* monoclinic strontium platinum phosphide SrPt3P (C2/m): r2SCAN+rVV10+SOC density of states within about 0.4 eV of the Fermi level 0.396 states/eV per atom
* cubic Ta7Nb9 intermetallic (Pm-3m), neutral Nb-site vacancy (VNb) (next to 8 Nb), 32-atom cell: r2SCAN+SOC density of states within about 0.4 eV of the Fermi level 1.191 states/eV per atom
* orthorhombic Ti13Nb3 intermetallic (Amm2), Hf atom occupying a Ti lattice site (HfTi) (site 1 of 7), 1 in 26: DFT-PBEsol density of states within about 0.4 eV of the Fermi level 1.437 states/eV per atom
* HfNb2Al2 (P4/mbm), Si substituting for Al, 1 in 12: DFT-r2SCAN density of states within about 0.4 eV of the Fermi level 0.575 states/eV per atom
* Ta4Nb3 (R-3m), neutral Ta vacancy (next to 4 Nb and 4 Ta), 28-atom cell: r2SCAN+SOC density of states within about 0.4 eV of the Fermi level 1.197 states/eV per atom
* tetragonal NbTaGe2Sb2 (P4mm): LAK density of states within about 0.4 eV of the Fermi level 0.230 states/eV per atom
* Hf2ZrNbS8 (P-3m1): r2SCAN+D3(BJ) density of states within about 0.4 eV of the Fermi level 0.218 states/eV per atom
* tetragonal Pd2Au2Bi intermetallic (P4/mbm), In atom occupying an Au lattice site (InAu), 1 in 12: DFT-HSE06 density of states within about 0.4 eV of the Fermi level 0.321 states/eV per atom
* tetragonal Mg3AgIn12 intermetallic (P4/mmm): WC density of states within about 0.4 eV of the Fermi level 0.401 states/eV per atom
* orthorhombic Sr2Cu intermetallic (Pnma): DFT-HSE06 density of states within about 0.4 eV of the Fermi level 0.668 states/eV per atom
* TiRh4Zn2Ge (P4/mmm), neutral Zn vacancy (site 1 of 2), 32-atom cell: DFT-PBEsol density of states within about 0.4 eV of the Fermi level 0.252 states/eV per atom
* cubic ZrNbCo4 intermetallic (F-43m), W atom occupying a Zr lattice site (WZr), 1 in 4: HSE03 density of states within about 0.4 eV of the Fermi level 0.599 states/eV per atom, spin polarisation near the Fermi level 31.13 %, net spin moment of the cell 24.11 μB, largest spin moment on one atom 1.886 μB
* monoclinic lanthanum telluride La2Te5 (P21/m): rVV10 (remark: doubtful: it relaxed to a cell whose proportions differ from the given one's by over 8%) density of states within about 0.4 eV of the Fermi level 0.257 states/eV per atom
* tetragonal RuPtAl2 intermetallic (P4/mmm), neutral Pt-on-Al antisite defect (PtAl), 32-atom cell: DFT-r2SCAN density of states within about 0.4 eV of the Fermi level 0.224 states/eV per atom
* orthorhombic Sc6Ag5Bi intermetallic (Immm), neutral Sc-site vacancy (VSc) (next to 7 Ag, 1 Bi and 6 Sc), 24-atom cell: DFT-r2SCAN density of states within about 0.4 eV of the Fermi level 0.791 states/eV per atom
* MgScPt (Pnma), neutral Pt vacancy, 24-atom cell: LAK density of states within about 0.4 eV of the Fermi level 0.627 states/eV per atom
* hexagonal Nb2Se3Te (P-6m2), As atom occupying a Te lattice site (AsTe), 1 in 6: HSE06+D3(BJ) density of states within about 0.4 eV of the Fermi level 0.636 states/eV per atom
* tetragonal RhIn6 intermetallic (P4/mmm), Zn atom occupying an In lattice site (ZnIn) (site 1 of 3), 8.33% Zn: DFT-PBEsol density of states within about 0.4 eV of the Fermi level 0.397 states/eV per atom
* Ti2CSi (P63/mmc): DFT-r2SCAN density of states within about 0.4 eV of the Fermi level 0.366 states/eV per atom
* cubic ScMnFe4 intermetallic (F-43m), Mo atom occupying a Fe lattice site (MoFe), 25% Mo: DFT (LDA) density of states within about 0.4 eV of the Fermi level 1.125 states/eV per atom, spin polarisation near the Fermi level -6.21 %, net spin moment of the cell 5.759 μB, largest spin moment on one atom 2.676 μB
* Mg5GaSn (P4/mmm), neutral Ga-on-Sn antisite, 28-atom cell: DFT (LDA) density of states within about 0.4 eV of the Fermi level 0.321 states/eV per atom
* orthorhombic IrCuAl2 intermetallic (Cmme): rMS-RPBEl density of states within about 0.4 eV of the Fermi level 0.086 states/eV per atom
* cubic chromium tin silicide Cr12Sn3Si (Fm-3): DFT-HSE06 density of states within about 0.4 eV of the Fermi level 0.610 states/eV per atom, energy of mixing from Cr3Si and Cr3Sn in the Pm-3n structure 4.947 meV/atom
* Ca6TaO8 (I4/mmm), F substituting for O (6-fold site), 1 in 16: DFT-HSE06 density of states within about 0.4 eV of the Fermi level 0.261 states/eV per atom
* Y4Ag (I4/m): DFT-HSE06 density of states within about 0.4 eV of the Fermi level 1.009 states/eV per atom
* orthorhombic strontium copper oxide Sr2Cu3O5 (Cmmm), Co atom occupying a Cu lattice site (CoCu) (site 1 of 2), 1 in 12: DFT-r2SCAN (remark: doubtful: the run may have ended in a false, metastable or unconverged electronic or spin state) density of states within about 0.4 eV of the Fermi level 0.167 states/eV per atom, spin polarisation near the Fermi level -18.77 %, net spin moment of the cell 3.18 μB
* trigonal La3Cu8Zn intermetallic (P3m1), neutral Zn-on-Cu antisite defect (ZnCu) (next to 6 Cu, 5 La and 1 Zn), 36-atom cell: DFT-PBEsol density of states within about 0.4 eV of the Fermi level 0.570 states/eV per atom
* trigonal La2Pd6Zn intermetallic (P-3m1), neutral Pd-site vacancy (VPd), 27-atom cell: HISS density of states within about 0.4 eV of the Fermi level 0.201 states/eV per atom
* rhombohedral zirconium niobium sulfide Zr3NbS8 (R-3m): rev-vdW-DF2 density of states within about 0.4 eV of the Fermi level 0.318 states/eV per atom
* triclinic Hf2Pt2Se3Te5 (P1), Fe atom occupying a Pt lattice site (FePt) (site 2 of 2), 1 in 4: DFT-r2SCAN density of states within about 0.4 eV of the Fermi level 0.249 states/eV per atom, spin polarisation near the Fermi level -10.91 %, net spin moment of the cell 1.727 μB, largest spin moment on one atom 2.145 μB
* orthorhombic cobalt palladium zirconium silicide Co3PdZr2Si4 (C222): DFT-r2SCAN density of states within about 0.4 eV of the Fermi level 0.552 states/eV per atom, shear modulus (Hill average) 105.5 GPa, Young's modulus (Hill average) 267.3 GPa, energy of mixing from Co2ZrSi2 and Pd2ZrSi2 in the I4/mmm structure 35.06 meV/atom, Poisson's ratio (Hill average) 0.267, longitudinal speed of sound in a polycrystal 6.929 km/s
* hexagonal hafnium tungsten ruthenium carbide HfWRuC (P-6m2), neutral Ru-site vacancy (VRu) (next to 6 Hf and 6 Ru), 32-atom cell: MGGAC density of states within about 0.4 eV of the Fermi level 0.536 states/eV per atom